Crystal	Symmetry	Case	Method	Result
In3ZnBa	I-4m2	-	HSE06 hybrid DFT	frequency of the lowest Γ-point optical mode (negative values denote imaginary frequencies) 33.17 cm^-1
CdAuCuGeS3Te	P1	at p = 1 GPa	GGA-PBEsol	frequency of the lowest Γ-point optical mode (negative values denote imaginary frequencies) 27.88 cm^-1
SnIn2Cu2	P-3m1	-	PET-MAD-S 1.6 (machine-learned potential)	frequency of the lowest Γ-point optical mode (negative values denote imaginary frequencies) 69.42 cm^-1
SnZn4Se5	I4/mmm	-	MACE-MPA-0 (machine-learned potential)	frequency of the lowest Γ-point optical mode (negative values denote imaginary frequencies) -54.95 cm^-1
Zr2AlN3	Immm	-	r2SCAN meta-GGA	frequency of the lowest Γ-point optical mode (negative values denote imaginary frequencies) 89.03 cm^-1
Au3P2	P-4m2	-	MACE-MPA-0 (machine-learned potential)	frequency of the lowest Γ-point optical mode (negative values denote imaginary frequencies) 22.59 cm^-1
Ca3PBr3	Pm-3m	uniaxial strain ∥ [001]: -0.5%	GGA-PBEsol	frequency of the lowest Γ-point optical mode (negative values denote imaginary frequencies) 36.42 cm^-1; average ε∞ 5.206; direction-averaged n(0) 2.282
HgBaAsH	P4/nmm	biaxially strained by -1% in the (001) plane	GGA-PBEsol	frequency of the lowest Γ-point optical mode (negative values denote imaginary frequencies) 37.72 cm^-1